Li2AgAuS2 [C2/m]; r2SCANh; total (electronic + ionic) dielectric constant: 17.7
GaSiY [P-6m2, No. 187]; r2SCAN; theoretical density: 5.28 g/cc; E_compound − E_competing phases: 29 meV/atom; atomisation energy per atom: 4.58 eV atom⁻¹; DOS(E_F): 0.18 per eV per atom
Fe₅Zr [F-43m, No. 216]; r2SCAN; theoretical density: 7.55 g/cc; E_compound − E_competing phases: -9 meV/atom; atomisation energy per atom: 4.95 eV atom⁻¹; DOS(E_F): 0.39 per eV per atom
AlSb [Pa-3, No. 205], (312)-oriented surface; r2SCAN+rVV10; surface energy per unit area: 0.70 J/m^2
Mg3PN [Pm-3m]; r2SCAN; shear modulus: 86 GPa; Young modulus: 200 GPa
CuNa₅Sb₂ [R-3m, No. 166]; r2SCAN; volume per atom: 26.5 Å^3/atom
NaO₃Sc₂ [P-3m1, No. 164]; r2SCAN; calculated band-gap energy: 0.00 eV
GeSnTe₂ [Pmc2₁, No. 26]; r2SCAN; shear modulus: 13 GPa; Young modulus: 31 GPa